crystal  space group  method  remark  net moment [μB per atom]
YScTiO5  Pnma, #62  DFT-HSE06  -  0.00
NiIr2Sn3  Cmmm, #65  DFT-r2SCAN  -  0.00
ordered Rb0.5Na0.25Li0.25Sr0.25Ca0.75I3  C2, #5  r2SCAN+rVV10  -  0.00
KHf6N8  P-3m1  r2SCAN+rVV10  -  0.00
CsEuF4  Pnma  DFT-r2SCAN  the magnetic order is undecided  1.00
Sr29Sm2O32  I4/mmm, #139  DFT-r2SCAN  4f moments left out  0.00
MgB7  Imma, #74  r2SCAN+rVV10  -  0.00
Zr3Si2As4  Pmmn, #59  DFT-r2SCAN  -  0.00
Zr12Co15Al32  R-3m, #166  DFT-r2SCAN  -  0.14
Pt4In  P4/m, #83  DFT-r2SCAN  -  0.00
Y4Cu2O9  P-42_1c, #114  r2SCAN+U  -  0.00
Er3Zn4Si4  P-3m1, #164  DFT-r2SCAN  4f moments left out  0.00